First-principles data

We ran HSE06 on orthorhombic CaZnHf2N4 (Cmcm) and found that its computed smallest direct band-gap energy Eg,dir is 1.90 eV, its computed E_gap with SO coupling is 1.57 eV and its computed smallest direct gap including spin–orbit coupling (SOC) is 1.91 eV. When HgCd3S4 (Pmn21) is calculated with GW (G0W0 from r2SCAN), the computed smallest direct band-gap energy Eg,dir is 1.90 eV, the VBM quasiparticle weight Z is 0.76, the Z factor at the conduction band edge is 0.80, the computed E_gap with SO coupling is 1.90 eV and the computed smallest direct gap including spin–orbit coupling (SOC) is 1.90 eV. We ran HSE06 on monoclinic YSiS3 (P2_1/c) and found that its computed smallest direct band-gap energy Eg,dir is 3.31 eV and its computed E_gap with SO coupling is 3.05 eV. When Ca3Th2PuN6 (C2/m) is calculated with HSE06, the computed smallest direct band-gap energy Eg,dir is 1.94 eV. When C4H14Cl2N2O (C2/c) is calculated with HSE06, the computed smallest direct band-gap energy Eg,dir is 6.82 eV and the computed E_gap with SO coupling is 6.78 eV. When monoclinic CsNaMgTe2 (C2/m) is calculated with HSE06, the computed smallest direct band-gap energy Eg,dir is 2.85 eV, the computed E_gap with SO coupling is 2.64 eV and the computed smallest direct gap including spin–orbit coupling (SOC) is 2.64 eV. When C6H18B3Cl6N3Si3 (R3c) is calculated with HSE06, the computed smallest direct band-gap energy Eg,dir is 6.75 eV and the computed E_gap with SO coupling is 6.72 eV. We ran HSE06 on Bi4Te5S (Cm) and found that its computed smallest direct band-gap energy Eg,dir is 0.85 eV and its computed E_gap with SO coupling is 0.00 eV. When monoclinic Sr2La3NpN6 (C2/m) is calculated with HSE06, the computed smallest direct band-gap energy Eg,dir is 1.39 eV. When orthorhombic ZnNiVO4 (Imma) is calculated with HSE06, the computed smallest direct band-gap energy Eg,dir is 2.72 eV. We ran r2SCAN+rVV10 on tetragonal Cs2EuI2Cl2 (I4/mmm) and found that its computed smallest direct band-gap energy Eg,dir is 1.25 eV and its computed E_gap with SO coupling is 0.93 eV. We ran r2SCAN+rVV10 on tetragonal CsRbAg2Br4 (P4/mmm) and found that its computed smallest direct band-gap energy Eg,dir is 1.75 eV.